{"compound": "one Bi atom on free-standing monolayer 1H-MoS2 with Re in place of one Mo", "system": "where it lands, in a periodic sheet of 81 atoms", "method": "r2SCAN+rVV10", "remark": "the spin state depends on the k-mesh", "top filled electronic level, measured from the vacuum level on the side where the atom sits [eV]": -4.50, "E_LUMO − E_vac (atom side) [eV]": -4.30}
{"compound": "1T-PtSe2 monolayer, free-standing, with adjacent upper-face and lower-face Se vacancies at minimum separation and one Hf atom", "system": "landing site, 46 atoms in the sheet supercell", "method": "HSE06+rVV10 on r2SCAN+rVV10 geometries", "remark": "the spin state depends on the k-mesh", "top filled electronic level, measured from the vacuum level on the side where the atom sits [eV]": -5.59, "E_LUMO − E_vac (atom side) [eV]": -4.82}
{"compound": "single Li atom on S-deficient freestanding monolayer 1H-MoS2, two neighbouring S atoms removed from the top surface", "system": "adsorption from the upper side, 79 sheet atoms per supercell", "method": "r2SCAN+rVV10", "top filled electronic level, measured from the vacuum level on the side where the atom sits [eV]": -5.10, "E_LUMO − E_vac (atom side) [eV]": -4.61}
{"compound": "one Y atom on substrate-free monolayer 1H-MoS2 with a Mo-centred vacancy including three of its first-shell S atoms (cut from the top face)", "system": "adsorption from the upper side, 77 sheet atoms per supercell", "method": "r2SCAN+rVV10", "top filled electronic level, measured from the vacuum level on the side where the atom sits [eV]": -5.55, "E_LUMO − E_vac (atom side) [eV]": -5.18}